HoI2Br (C2/m) was studied in r2SCAN+rVV10 shifted to the HSE06 gap, where its refractive index at 589 nm (at 42° from c) equals 2.04, its refractive index at 589 nm (along b) equals 2.07 and its refractive index at 589 nm (at 23° from a) equals 2.13.